{"compound": "InGaZnO4 (amorphous, low density, 5.24 g/cm³)", "system": "O atom (of a hydroxyl; neighbours Ga at 1.86 Å (which has 4 O), Ga at 1.93 Å (4 O); H at 0.997 Å; 1.0 Å from the defect) at interstitial H (charge +1; as a hydroxyl; nearest metals Ga at 2.4 Å, Ga at 2.5 Å, Zn at 2.9 Å, Zn at 3.1 Å and Ga at 3.2 Å)", "method": "HSE06 on r2SCAN geometries", "remark": "such values missed their lab check; a learned potential made the glass", "quadrupole coupling C_Q of ¹⁷O [MHz]": 7.75, "field-gradient asymmetry η": 0.41}
{"compound": "a-InGaZnO (In:Ga:Zn = 3:1:1)", "system": "O atom (bonded to 4 In; 2.96 Å from the defect) at an O vacancy holding one H (charge -1; as H on metal; the missing O was bonded to 3 In and 1 Ga; nearest metals Ga at 1.7 Å, In at 2.4 Å, In at 2.6 Å, In at 2.9 Å and In at 3.4 Å)", "method": "HSE06 on r2SCAN geometries", "remark": "such values missed their lab check; a learned potential made the glass; it may ionize in a larger cell; metals trap two of the electrons, and in HSE06 such forms are almost never as stable as charge +1; includes a lasting rearrangement of the glass", "quadrupole coupling C_Q of ¹⁷O [MHz]": 1.49}
{"compound": "amorphous In-Ga-Zn oxide (In:Ga:Zn = 1:1:2)", "system": "O atom (bonded to 2 In and 1 Zn; 2.78 Å from the defect) at interstitial H (charge -1; as H on metal; nearest metals In at 1.8 Å, In at 1.9 Å, Zn at 2.2 Å, Zn at 2.9 Å and Zn at 3.2 Å)", "method": "LAK on r2SCAN geometries", "remark": "such values missed their lab check; a learned potential made the glass; usually not the lowest form at this charge; includes a lasting rearrangement of the glass", "quadrupole coupling C_Q of ¹⁷O [MHz]": 4.27}